First-principles data

When Sc₅NiTl₂Sn [Cmcm, orthorhombic] is calculated with r2SCAN, the cell volume per atom is 21.9 Å³ per atom.
We ran r2SCAN on Rb₂CoMnSe₄ [C2, monoclinic] and found that its cell volume per atom is 29.9 Å³ per atom.